DFT results

IrSr3O6 (01-12) surface in R-3, Sr-terminated, with 2 O, Sr and 2 O beneath / r2SCAN meta-GGA / direction-averaged surface stress (tensile positive) -0.2 N/m